Simulation summary

Formula	Space group	Method	Remark	top zone-centre optical mode [cm^-1]
NbNi2	I4/mmm	r2SCAN meta-GGA	without LO-TO splitting	242